Within r2SCAN+U+rVV10, KFe(HAsO4)(H2AsO4)2·H2O in Pc is found to have a modulus of elasticity in shear of 20 GPa and a modulus of elasticity in tension of 51 GPa.
KLiO2 in Cmme was studied in r²SCAN, where its modulus of elasticity in shear equals 28 GPa and its modulus of elasticity in tension equals 71 GPa.